First-principles data

According to transition-state theory on rev-vdW-DF2//r2SCAN+rVV10 (no better than guessing on published processes), the initial uptake of bis(ethylcyclopentadienyl)ruthenium after the inhibitor iodoethane (100 Pa; a layer with a one-molecule gap in each cell wherever it stays) on clean Ru(0001) vs. a-Si$_3$N$_4$ bearing 4.3 NH$_2$/nm² and 4.3 NH/nm² (P$_{prec}$ = 10 Pa) (remark: this method missed its lab check on sticking probabilities; first steps on ideal surfaces, not a film's selectivity; one patch of a glass that a learned potential made; the slab has a lower form; this approach missed its lab check on selectivity; uptake on Ru(0001) may be too high; uptake on Si3N4 is rough) has a log10 of the uptake rate on Ru(0001) over that on Si3N4 (150 °C) of 24.3, a log10 of the uptake rate on Ru(0001) over that on Si3N4 (250 °C) of 20.7 and a log10 of the uptake rate on Ru(0001) over that on Si3N4 (350 °C) of 18.2.